Compound; System; Theory; Remark; ¹⁷⁷Hf principal hyperfine coupling constant (smallest in magnitude) [MHz]; ¹⁷⁷Hf HFC principal value Aii (second largest in magnitude) [MHz]; ¹⁷⁷Hf HFC principal value Aii (greatest in magnitude) [MHz]
baddeleyite-type hafnium oxide; defect pair of N replacing O and N replacing O, charge +2, spin 1, on the O site with 3 Hf at a mean 2.08 Å and the O site with 3 Hf at a mean 2.08 Å, about C1 symmetry, nucleus: Hf with 5 O at 2.01 to 2.16 Å and 2 N at 2.22 to 2.35 Å, 2.22 Å from the atom with the most spin; DFT-HSE06; the isotropic part lacks core polarization; -6.12; -20.0; -21.0